Computed values

* bare zinc-blende ZnS(110), etch step SF4(g) → F (on 1 Zn) + SF3 (on 1 S and 1 Zn) (SF4 breaking its S-F bond), 1.22 nm² cell: r2SCAN+rVV10 r(F-S) at the TS, bond broken 2.33 Å, lower-bound estimate of the imaginary harmonic frequency at the transition state 144 cm⁻¹